First-principles data

Within r²SCAN+U, NiO8P2Sr2 (P2_1/c) is found to have an energy above hull of 0.0 meV/atom and a density of 4.04 g/cm³.